(101) surface of α-cristobalite SiO2 with 4.9 Q³ silanols/nm², band of the O-H stretch of hydrogen-bonded OH bonded to Si (one mode per cell) at the reacting site after the step O-SiMe3* + AlCl3 → O-AlCl2* + SiMe3Cl (earlier: SiMe3(NMe2) binds at O-H and loses NMe2 as HNMe2), cell area 1.6 nm²
functional: DFT-PBEsol
remark: not checked against measurements; the product may have lower forms; rough, from few k-points
infrared intensity (per cell, summed over both in-plane directions): 450 km/mol